Calculated properties

r2SCAN ΔSCF on r2SCAN+rVV10 geometries run on F-terminated monoclinic HfO2(001) (7.6 bridging F/nm²), surface Hf atom (bonded to 4 O and 2 F, and to O of the adsorbate; 1.0 Å below the adsorbate-free surface's top heavy atom) beside intact adsorbed H2O, adsorbed at a surface density of 0.95 × 10¹⁴ per cm² (remark: its lab check passed, but had no case like this; one of several forms of this termination; the surface is metastable, as it has a lower form; its calibration, in a metal, may not carry over; less sure for a transition metal in a compound) finished: core-level Hf 4f7/2 binding energy (from the vacuum level of the adsorbate-free surface, calibrated to one measured line) = 22.76 eV